the gas-phase dissociation AlH(PH3) → Al(PH3) + H by ωB97M-V//ωB97X-D3(BJ) (remark: not checked against measurements) -> bond strength (BDE, 0 K) 3.07 eV
the gas-phase dissociative ionization e⁻ + HfCl3(NHMe) → HfCl2(NHMe)⁺ + Cl + 2 e⁻ by CCSD(T)//ωB97X-D3(BJ) (remark: not checked against measurements) -> 0 K thermochemical threshold energy 12.20 eV
Al (Fm-3m), free-standing 1.15 nm thick (111) film, 5 atomic layers, with 7.3 F atoms/nm² adsorbed in an ordered layer on the top face by PBEsol on rescaled r2SCAN geometries (remark: not checked against measurements) -> [E(slab + n F) − E(slab) − (n/2) E(F2)]/n without ZPE -4.07 eV
amorphous SiO2 with 4.1 OH per nm², reaction O-H* + MoF6 → O-MoF5* + HF at a full inhibitor layer of (dimethylamino)trimethylsilane (bound by SiMe3(NMe2) + H* → SiC3H9* + C2H7N; 2.8 per nm²), less one molecule per cell,, 1.45 nm² cell by optB88-vdW//r2SCAN+rVV10 (remark: not checked against measurements; one patch of a glass that a learned potential made; the slab has a lower form) -> saddle-point energy relative to the isolated reactants 0.60 eV, transition-state energy relative to the adsorbed state 1.12 eV, ΔE, separated reactants → adsorbed products -0.23 eV, reaction energy including product desorption, relative to the separated reactants 0.10 eV
AlAs (F-43m), shear plane (111), shear direction [11-2], remaining stresses zero by r²SCAN -> shear stress based on instantaneous area at a shear strain γ of 42% 6.80 GPa, shear stress based on instantaneous area at a shear strain γ of 45.5% 6.80 GPa, shear stress based on instantaneous area at a shear strain γ of 49% 6.62 GPa
[Zr(O2)2(H2O)4] (solvent: water), distorted dodecahedral, singlet, ligand bound by 4 O; ligand, in any protonation state: peroxide by ωB97M-V/SMD//B3LYP-D4 with no outer waters -> lowest Wiberg bond order from Zr to the ligand's O 0.65, highest Wiberg bond order from Zr to the ligand's O 0.66, minimum Zr–water Wiberg bond order 0.27, Zr–H₂O Wiberg bond order (highest value) 0.29
bond scission of adsorbed Ru(CH3)Cl3 that gives RuCl3* and CH3* on the Al-terminated (100) surface of RuAl by harmonic transition-state theory on r2SCAN+rVV10//rev-vdW-DF2 (remark: the same calculation in rev-vdW-DF2 missed its lab check on barriers; further bonds break past the saddle) -> log10 of the forward rate constant in s⁻¹ at 200 °C -1.3, log10 of the forward rate constant in s⁻¹ at 300 °C 1.1, log10 of the forward rate constant in s⁻¹ at 400 °C 2.9
amorphous InGaZnO_x (In/Ga/Zn molar ratio 5/1/3), In atom (neighbours O at 2.12, 2.13, 2.16, 2.18, 2.23 and 2.39 Å; nearest metal In at 3.08 Å; 4.46 Å from the defect) at an O vacancy (charge +1; the missing O was bonded to 3 In and 1 Zn; nearest metals In at 1.9 Å, In at 2.1 Å, In at 2.7 Å, Zn at 2.7 Å and In at 3.6 Å) by r²SCAN (remark: not checked against measurements; a learned potential made the glass; it may ionize in a larger cell; this method's Ga and In couplings were 30 to 70% too small in two measured radicals; the isotropic part lacks core polarization; this form is never the stable one in HSE06) -> a_iso(¹¹⁵In) 50.2 MHz, A_min(¹¹⁵In) (hyperfine principal value of smallest magnitude) 48.4 MHz, ¹¹⁵In A-tensor principal value (middle by absolute value) 49.0 MHz, largest-magnitude principal value of the ¹¹⁵In hyperfine tensor 53.2 MHz
Ti(NH3)Br4* dissociation to Ti(NH3)Br3* + Br* on the TiN(100) surface exposing both N and Ti by rev-vdW-DF2 (remark: this method missed its lab check) -> activation barrier relative to the adsorbed reactant 0.75 eV
the aqueous half-reaction [Co(C3H4N2)(H2O)5]³⁺ + e⁻ ⇌ [Co(C3H4N2)(H2O)5]²⁺, ligand, in any protonation state: imidazole by PBE0-D3(BJ)/SMD//B3LYP-D4 with 12 explicit outer waters (remark: the method's mean absolute error on like measurements is 0.19 V; a ligand is largely a radical, so the oxidation state is only formal; a species may have a lower form) -> E⁰ vs. standard hydrogen electrode 2.20 V
Pca2₁ HfO2 with Ce on 12.5% of cation sites, the dopants filling neighbouring cation planes one after another along a, no applied stress, Hf28Ce4O64 supercell, polarization reversed uniformly by way of the tetragonal phase by HSE06 on r2SCAN+rVV10 geometries (remark: the tetragonal structure is no minimum here, so the path may pass by others) -> calculated band gap (at the transition state) 4.04 eV
bare Ru(0001) versus methylated amorphous SiO2 (a model of SiOCH), with 2.8 Si-CH3 and 1.4 OH per nm², initial uptake of RuO4 after the inhibitor (dimethylamino)trimethylsilane (100 Pa; a layer with a one-molecule gap in each cell wherever it stays, which leaves SiOCH with none), precursor at 10 Pa by transition-state theory on optB88-vdW//r2SCAN+rVV10 (no better than guessing on published processes) (remark: r2SCAN+rVV10 missed its lab check on sticking probabilities; first steps on ideal surfaces, not a film's selectivity; one patch of a glass that a learned potential made; the slab may have a lower form; this approach missed its lab check on selectivity; uptake on Ru(0001) may be too high; uptake on SiOCH may be too low) -> log10 of the uptake rate ratio of Ru(0001) to SiOCH at 150 °C 12.0, log10 of the uptake rate ratio of Ru(0001) to SiOCH at 250 °C 10.5, log10 of the uptake rate ratio of Ru(0001) to SiOCH at 350 °C 9.5
HfSi (Pnma), interstitial Si by LAK + defect scattering theory (remark: not checked against measurements; only the initial slope, as a whole at.% may add far less; spin-orbit coupling would change it) -> direction-averaged residual resistivity per atomic percent in the dilute limit 93.7 μΩ cm per at.%
the reaction CCHCO* → CHC* + CO* on Ir(111) by harmonic transition-state theory on r2SCAN+rVV10//rev-vdW-DF2 (remark: the same calculation in rev-vdW-DF2 missed its lab check on barriers) -> log10 of the forward rate constant in s⁻¹ at 200 °C 7.0, log10 of the forward rate constant in s⁻¹ at 300 °C 8.2, log10 of the forward rate constant in s⁻¹ at 400 °C 9.0, log10(k_rev/s⁻¹) at 300 °C, per site at unit coverages 1.4
gas-phase oxygen atom transfer reaction RhCl(PF3) + N2O → RhOCl(PF3) + N2 by ωB97X-D3(BJ) -> Rh-O distance (new bond, first product) 1.73 Å, MBO(Rh–O) for the new bond in the first product 1.58, charge on Rh in the first product from Hirshfeld population analysis 0.38 e
Ti(NMe2)4 adsorbed on Ge(100)-(2×1), with one Cl on each dimer atom, coverage 0.78 per nm², reacted: split into TiC6H18N3Cl (with Cl from the surface, unbound) and C2H6N (on Ge), 1 Ti-N bond opened by rev-vdW-DF2//r2SCAN+rVV10 (remark: not checked against measurements; other products may be lower) -> reactive adsorption energy relative to the gas-phase molecule (negative = exothermic) -1.26 eV
gas-phase dissociation Zn(OiPr)2 → Zn(OiPr) + OiPr by r2SCAN-D4//ωB97X-D3(BJ) (remark: not checked against measurements) -> bond strength (BDE, 0 K) 3.48 eV
gaseous CuCl(PF3), name: chloro(trifluorophosphine)copper by B2GP-PLYP-D3(BJ)//ωB97X-D3(BJ) (remark: not checked against measurements; the double hybrid and the other functionals disagree; an electronic state is unsure) -> adiabatic ionisation energy 11.04 eV
aqueous cleavage of the Si-O bond of Si(OH)-O at a corner of the prism Si6O9, on the edge between its two triangles, whose other corners bear H (a cluster model of SiO2) by HF2⁻, extra explicit waters: 3, etchant: 1 M, mechanism: associative by r2SCAN-D4/SMD//B3LYP-D4 (remark: this method missed its lab check) -> G_rel of the reactant complex (RC) at 25 °C, with the infinitely separated reactants set to zero 10.4 kJ mol⁻¹, first transition-state free energy referenced to the reactants at infinite separation (silicon–fluorine bond formation, 25 °C) 36.3 kJ mol⁻¹, ΔG(INT1, adduct) at 25 °C relative to separated reactants 16.3 kJ mol⁻¹, ΔG‡ of TS2 (Si–F bond making with H transfer, 25 °C) measured from the separated reactants 44.0 kJ mol⁻¹, relative free energy at 25 °C of the adduct formed as the second intermediate, with the sum of the isolated reactants set to zero 36.5 kJ mol⁻¹, relative free energy of the product complex (PC) at 25 °C, with the sum of the isolated reactants set to zero -2.4 kJ mol⁻¹
amorphous InGaZnO_x (In/Ga/Zn molar ratio 1/3/6), Zn atom (neighbours O at 1.91, 1.96 and 2.01 Å; H at 1.71 Å; nearest metal Zn at 2.89 Å; 1.71 Å from the defect) at interstitial H (charge -1; as H on metal; nearest metals Zn at 1.7 Å, In at 1.8 Å, In at 2.7 Å, Zn at 3.3 Å and In at 3.4 Å) by r²SCAN (remark: such values missed their lab check; a learned potential made the glass; usually not the lowest form at this charge; the sign means little, as η is near 1) -> nuclear quadrupole coupling constant C_Q of ⁶⁷Zn 19.6 MHz, asymmetry parameter η of the electric field gradient tensor 0.96
gaseous RhBr(CO), name: bromo(carbonyl)rhodium by ωB97M-V without VV10//ωB97X-D3(BJ) (remark: not checked against measurements) -> static isotropic electronic polarizability α_iso 11.1 Å3
Si–O bond cleavage in Si(OH)3-OSiH3 (a cluster model of SiO2) by aqueous NH2OH attacking through its O atom, extra explicit waters: 3, etchant: 1 M, mechanism: associative, path: alternative to the lowest found by r2SCAN-D4/SMD//B3LYP-D4 (remark: this method missed its lab check) -> Δ‡G at 25 °C (greatest increase from the reactants or any preceding local minimum) 78.9 kJ mol⁻¹
gas-phase reaction Sb(CF3)Cl2 → SbCl2 + CF3 by ωB97M-V//PBE0-D3(BJ) -> bond dissociation energy at 298 K (as an enthalpy) 221.9 kJ mol⁻¹, reaction Gibbs free energy at 298 K and 1 bar 170 kJ mol⁻¹, reaction Gibbs free energy at 500 K and 1 bar 133 kJ mol⁻¹, reaction Gibbs free energy at 700 K and 1 bar 97 kJ mol⁻¹
H at an interstitial site in amorphous In-Ga oxide (In:Ga = 2:1 at. ratio), sample-averaged, Fermi level at the conduction band minimum (n-type limit), ½H2 reference by HSE06 (remark: a learned potential made the glass; not checked against measurements) -> defect formation energy at the lowest-energy site, q = +1 -1.30 eV, formation energy at the most stable site in charge state -1 (hydride only at charge -1) 0.95 eV
the gas-phase reaction SiH3(OEt) → SiH2 + EtOH by PBE0-D3(BJ) -> magnitude of the imaginary frequency at the transition state 1529 1/cm, d_TS(Si-H), breaking bond 1.624 Å, d_TS(Si-O), breaking bond 1.867 Å, length of the incipient O-H bond at the first-order saddle point 1.261 Å
wurtzite AlN (P6_3mc), B–Si complex (B_Al–Si_Al), minimum-energy configuration at every charge state by HSE06 (remark: not checked against measurements) -> (0/-1) charge transition level above the VBM at -1.5% hydrostatic volume change 5.195 eV, (0/-1) charge transition level above the VBM at +1.5% hydrostatic volume change 5.087 eV, (0/-1) charge transition level above the VBM at +2% biaxial strain in the (001) plane 4.882 eV, Fermi level above E_V at which the stable charge state changes between 0 and -1, for the lowest-energy defect orientation at -1% strain under uniaxial stress along [100] 5.177 eV, Fermi level above E_V at which the stable charge state changes between 0 and -1, for the lowest-energy defect orientation at +1% strain under uniaxial stress along [100] 5.090 eV
otherwise H-covered 4H-SiC(11-20), reaction NH2* → NH* + H* (decomposition of an adsorbed fragment; the group's H moves to a surface C atom that is bonded to its site) at two bonded surface atoms (Si-NH2 and bare C), 1.07 nm² cell by transition-state theory on HSE06-D3(BJ)//r2SCAN+rVV10 (remark: r2SCAN+rVV10 missed its lab check on barriers) -> base-10 logarithm of the barrier-crossing rate constant in s⁻¹ at 1100 °C 4.9, base-10 logarithm of the barrier-crossing rate constant in s⁻¹ at 1350 °C 6.2, base-10 logarithm of the barrier-crossing rate constant in s⁻¹ at 1600 °C 7.1
neutral loss of SH on electron ionization of gaseous LaCl2(SH) (products: LaCl2⁺ + SH + 2 e⁻) by PBE0-D3(BJ)//ωB97X-D3(BJ) (remark: not checked against measurements) -> 0 K thermochemical threshold energy 9.87 eV
WOCl4(a) + SiH3(a) → WOCl3(a) + SiH3Cl(a) on a W(110) surface by optB88-vdW//rev-vdW-DF2 (remark: the same calculation in rev-vdW-DF2 missed its lab check) -> energy barrier measured from the isolated adsorbed reactants 0.66 eV
Mo(110)/amorphous Al2O3/Mo(110) with an excess of 6.2 O atoms nm⁻², Mo atom (bonded to 3 O at 2.13 to 2.23 Å and 6 Mo at 2.57 to 3.39 Å; in the electrode's outer plane) in a stack by r²SCAN (remark: one small model of the interface; the stack has a lower, rebuilt form) -> ground-state atoms-in-molecules (AIM) charge on Mo 0.75 e
Ti at the Σ7(321)[-111] symmetric tilt GB in fcc Cu, number of solute atoms per unit GB area = 1.05 nm⁻² by RPBE (remark: the same calculation in r2SCAN missed its lab check) -> strongest-binding-site segregation energy, relative to the most stable site in bulk Cu (negative if bound) -0.47 eV
gas-phase ion-pair formation e⁻ + ZrCl3(NEt2) → ZrCl2(NEt2)⁺ (rearranged) + Cl⁻ + e⁻ by r2SCAN-D4//ωB97X-D3(BJ) (remark: not checked against measurements) -> 0 K thermochemical threshold energy 7.92 eV